DFT results

compound, space group, system, method, remark, result
orthorhombic KCuO2(110)/orthorhombic CsO(011) interface, -, -, r2SCAN+rVV10 with HSE06 band edges, -, valence-band offset (KCuO2 minus CsO) -1.69 eV; conduction-band offset (KCuO2 minus CsO) -1.97 eV
cubic AgBr(110)/ferroelectric orthorhombic HfO2(110) interface, -, -, r2SCAN+rVV10 with HSE06 band edges, -, valence-band offset (AgBr minus HfO2) 1.63 eV; conduction-band offset (AgBr minus HfO2) -2.46 eV
cubic BeSe(110)/cubic Sc2O3(110) interface, -, -, r2SCAN+rVV10 with HSE06 band edges, -, valence-band offset (BeSe minus Sc2O3) 3.30 eV; conduction-band offset (BeSe minus Sc2O3) 0.948 eV
cubic YN(100)/tetragonal PrSF(001) interface, -, -, r2SCAN+rVV10, -, interface separation energy 0.539 J/m²; closest atomic contact across the interface 3.12 Å; interfacial dipole -1.05 eV
orthorhombic Te2SO7(010)/rhombohedral RbSmSe2(10-14) interface, -, -, r2SCAN+rVV10, -, interface separation energy 0.186 J/m²; closest atomic contact across the interface 2.59 Å; interfacial dipole -0.0802 eV
Mn4FeCo3, Immm, (100) surface, r²SCAN, -, work function Φ 3.68 eV
trigonal Ti3O, "P312, #149", -, r²SCAN, -, net magnetic moment μ 0.00 Bohr magnetons per atom
L10 AgAu(001) surface, "P4/mmm, #123", -, r²SCAN, -, E_surf 1.06 J/m²
anti-Ruddlesden–Popper Ca4Bi2O(001)/TiO2(100) [P4_2/mnm] interface, -, -, r2SCAN+rVV10 with HSE06 band edges, -, valence-band offset (Ca4Bi2O minus TiO2) 3.56 eV; conduction-band offset (Ca4Bi2O minus TiO2) 1.11 eV
orthorhombic HfGeTe4(010)/cubic SrTiO3(110) interface, -, -, r2SCAN+rVV10, -, interface separation energy 0.356 J/m²; closest atomic contact across the interface 2.86 Å; interfacial dipole -0.202 eV
monoclinic Sr3Si2As4, "C2/c, #15", -, r2SCAN+rVV10, -, net magnetic moment μ 0.00 Bohr magnetons per atom
P-3m1 Ni2In3(01-11) on Pm-3m HfIr3(110), -, -, r2SCAN+rVV10, -, interface separation energy 3.49 J/m²; closest atomic contact across the interface 2.40 Å; Φ(Ni2In3) − Φ(HfIr3) -0.451 eV
hexagonal GaTi3N2, "P6_3/mmc, #194", -, r²SCAN, -, ρ_calc 5.68 g cm⁻³; energy relative to the most stable decomposition products 21 meV/atom; E_coh per atom 5.93 eV per atom; density of states at the Fermi energy 0.58 per eV per atom
cubic NaCl(100)/cubic Rb2Se(110) interface, -, -, r2SCAN+rVV10, -, interface separation energy 0.298 J/m²; closest atomic contact across the interface 2.93 Å; interfacial dipole 0.439 eV
hexagonal Cr2AlC(10-10)/rhombohedral NaScO2(0001) Schottky contact, -, -, r2SCAN+rVV10 with HSE06 band edges, this method failed a lab check: a barrier's change between two metals on one substrate, φBn 3.80 eV; φBp 1.99 eV
cubic MgPd(110)/cubic ScB12(110) interface, -, -, r2SCAN+rVV10, -, interface separation energy 2.84 J/m²; closest atomic contact across the interface 2.17 Å; Φ(MgPd) − Φ(ScB12) -0.946 eV